Computed values

crystal; space group; case; functional; result
Cs₂CdTiSe₄; C2/c; -; an independent-particle absorption spectrum (r2SCAN, shifted to HSE06's gap); "optical anisotropy Δn (589 nm) 0.104; refractive index at a wavelength of 589 nm 2.41; calculated optical absorption edge minus bandgap 0.30 eV"
Tc₄O₁₁F₆; P1̄; -; an independent-particle absorption spectrum (r2SCAN+rVV10, shifted to HSE06's gap); "optical anisotropy Δn (589 nm) 0.433; refractive index at a wavelength of 589 nm 2.41; calculated optical absorption edge minus bandgap 0.04 eV"
In₂PO₂N; Cmc2₁; -; an independent-particle absorption spectrum (r2SCAN, shifted to HSE06's gap); "optical anisotropy Δn (589 nm) 0.432; refractive index at a wavelength of 589 nm 3.00; calculated optical absorption edge minus bandgap 0.46 eV"
Ca₂SiSe₄; Pnma; -; an independent-particle absorption spectrum (r2SCAN+rVV10, shifted to HSE06's gap); "optical anisotropy Δn (589 nm) 0.059; refractive index at a wavelength of 589 nm 2.30; calculated optical absorption edge minus bandgap 0.36 eV"
K2Te3; Immm; gap: HSE06, wavelength: 589, thickness: 500; r2SCAN with independent particles and HSE06's gap, at 589 nm; optical anisotropy Δn (589 nm) 7.915
Sn2WO5; C2/m; -; an independent-particle absorption spectrum (r2SCAN, shifted to HSE06's gap); "optical anisotropy Δn (589 nm) 0.156; refractive index at a wavelength of 589 nm 2.26; calculated optical absorption edge minus bandgap 0.64 eV"
CsSnCl₃; Cmcm; -; an independent-particle absorption spectrum (r2SCAN+rVV10, shifted to HSE06's gap); "optical anisotropy Δn (589 nm) 0.298; refractive index at a wavelength of 589 nm 2.11; calculated optical absorption edge minus bandgap 0.20 eV"
InNbCl₆; P312; -; an independent-particle absorption spectrum (r2SCAN+rVV10, shifted to HSE06's gap); "optical anisotropy Δn (589 nm) 1.882; refractive index at a wavelength of 589 nm 0.36; calculated optical absorption edge minus bandgap 0.00 eV"